vdW-DF-cx run on HfBi (Cmcm, No. 63) finished: density = 13.41 g/cm³, energy above competing phases = -12 meV/atom, states at Fermi level = 0.50 per eV per atom
DFT (r2SCAN) run on Ni₄InSb (P6̄m2, No. 187) finished: density = 9.60 g/cm³, energy above competing phases = 105 meV/atom, cohesive energy = 3.99 eV/atom, states at Fermi level = 0.63 per eV per atom
hybrid DFT (HSE06) run on CuGeAsSe (R3m, No. 160) finished: density = 5.49 g/cm³, energy above competing phases = -10 meV/atom
r²SCAN+U run on CaCo2O4 (Pnma) finished: density = 5.64 g/cm³, energy above competing phases = 39 meV/atom
r²SCAN+rVV10 run on Cd₄TeS₃ (I4̄2m, No. 121) finished: density = 5.14 g/cm³, energy above competing phases = 23 meV/atom, cohesive energy = 2.83 eV/atom
r²SCAN+U run on CaVO₂ (I4₁/amd, No. 141) finished: density = 4.34 g/cm³, energy above competing phases = 64 meV/atom
DFT (r2SCAN) run on Mg₂CdZnO₄ (I4̄2m, No. 121) finished: density = 4.71 g/cm³, energy above competing phases = 99 meV/atom, cohesive energy = 4.28 eV/atom
DFT (r2SCAN) run on V5Te8 (C2/m) finished: density = 6.42 g/cm³, energy above competing phases = 20 meV/atom, cohesive energy = 3.74 eV/atom, states at Fermi level = 0.40 per eV per atom
DFT (r2SCAN) run on scheelite-type CaMoO₄ (I4₁/a, No. 88), without spin polarization finished: density = 4.27 g/cm³, cohesive energy = 5.93 eV/atom [experimental value: CaMoO4 (powellite (scheelite type), I41/a): density = 4.256 g/cm³ (298 K, X-ray density, X-ray diffraction)]
r²SCAN+U run on CaV₂O₄ (P2₁/c, No. 14) finished: density = 4.61 g/cm³, energy above competing phases = -72 meV/atom
DFT (r2SCAN) run on La₂Ga₂Sn₃ (C2/m, No. 12) finished: density = 6.66 g/cm³, energy above competing phases = 94 meV/atom, cohesive energy = 3.93 eV/atom, states at Fermi level = 0.44 per eV per atom
r²SCAN+rVV10 run on YScSe3 (Pnma) finished: density = 5.14 g/cm³, energy above competing phases = 6 meV/atom, cohesive energy = 5.41 eV/atom
DFT (r2SCAN) run on Zr₅CuIn₃ (P6̄2m, No. 189), without spin polarization finished: density = 7.44 g/cm³, cohesive energy = 4.73 eV/atom, states at Fermi level = 0.956 per eV per atom
r²SCAN+U run on CeNiTeO₆ (P4₂nm, No. 102) finished: density = 6.17 g/cm³, energy above competing phases = 75 meV/atom
r²SCAN+rVV10 run on CaTi₂SnO₆ (Amm2, No. 38) finished: density = 4.62 g/cm³, energy above competing phases = 39 meV/atom, cohesive energy = 6.29 eV/atom
DFT (r2SCAN) run on Ta4CN (C2/m) finished: density = 15.29 g/cm³, energy above competing phases = 47 meV/atom, cohesive energy = 8.20 eV/atom, states at Fermi level = 0.38 per eV per atom
DFT (r2SCAN) run on LaMg₄O(BO₃)₃ (Cm, No. 8) finished: density = 3.73 g/cm³, energy above competing phases = 78 meV/atom, cohesive energy = 6.15 eV/atom
DFT (r2SCAN) run on Sc₂NS (P6₃/mmc, No. 194) finished: density = 3.93 g/cm³, energy above competing phases = 36 meV/atom, cohesive energy = 6.07 eV/atom, states at Fermi level = 0.42 per eV per atom
r²SCAN+rVV10 run on AgCdInS₃ (Cm, No. 8) finished: density = 4.86 g/cm³, energy above competing phases = 20 meV/atom, cohesive energy = 3.34 eV/atom
DFT (r2SCAN) run on Sr₂Rh₂Al (C2/c, No. 15) finished: density = 5.85 g/cm³, energy above competing phases = 51 meV/atom, cohesive energy = 4.15 eV/atom, states at Fermi level = 0.39 per eV per atom
r²SCAN+rVV10 run on Cu2B2SeS3 (C2) finished: density = 4.61 g/cm³, energy above competing phases = 17 meV/atom, cohesive energy = 4.49 eV/atom
DFT (r2SCAN) run on SrSiO₃ (Pm3̄m, No. 221) finished: density = 5.55 g/cm³, energy above competing phases = 278 meV/atom, cohesive energy = 5.99 eV/atom [experimental value: SrSiO3 (monoclinic, C2/c): density = 3.65 g/cm³]
r²SCAN+rVV10 run on RbDy₂Cl₇ (Pnma, No. 62) finished: density = 4.01 g/cm³, energy above competing phases = -23 meV/atom
DFT (r2SCAN) run on Li₂BaGeSe₄ (I4̄2m, No. 121) finished: density = 4.33 g/cm³, energy above competing phases = -24 meV/atom, cohesive energy = 3.74 eV/atom [experimental value: density = 4.431 g/cm³ (tetragonal, calculated from X-ray cell)]